Simulation summary

Task: estimate the Boltzmann equation in PET-MAD, on a structure that the potential relaxed and DFT didn't result for Ba1 Ge1 Sn1 in P3m1 (temperature: 300).
Answer: relative coherence contribution to the lattice thermal conductivity at 300 K (BTE, machine-learned potential) 2.12 %, proportion of heat-carrying phonon scattering due to 4-phonon interactions at 300 K (Peierls-Boltzmann equation, machine-learning force field) 9.4 %, phonon mean free path at 50% cumulative lattice thermal conductivity at 300 K (BTE, machine-learning potential) 16.9 nm, κ_lat (a axis, 300 K, MLIP-BTE) 4.73 W/m·K, κph,b (300 K, MLIP + BTE) 4.73 W/m·K and lattice thermal conductivity along the c axis at 300 K (BTE, MLIP) 4.16 W/m·K

Task: estimate the r2SCAN+D4 result for Se2O5 in P21/c.
Answer: net spin moment 0.00 Bohr magnetons per atom

Q: What does r2SCAN+U+rVV10 give for Cr1 F6 Mo1 in R-3?
A: The E_f is -2.92 eV per atom.

Q: What does r2SCAN+rVV10 give for Na3 O18 Sb3 Te2 W1 in P3?
A: The mean atomic volume is 12.0 Å^3/atom.

Task: estimate the r2SCAN meta-GGA result for Al2 Ga1 Ni2 in P-3m1.
Answer: bulk modulus B 147 GPa

Task: estimate the r2SCAN meta-GGA result for CsAuSiP2 in Cmme.
Answer: net spin moment 0.00 Bohr magnetons per atom

Q: What does HSE06 hybrid DFT give for Cs1 Cu1 P1 Se1 Te2 in P2_1/c (temperature: 300)?
A: The HSE06 lattice thermal conductivity κ_lat in the c direction at 300 K from the phonon Boltzmann equation is 0.39 W/m·K.

Task: estimate the HSE06 hybrid DFT result for Cu2 O4 Ra1 in Cmmm.
Answer: mean atomic volume 16.7 Å^3/atom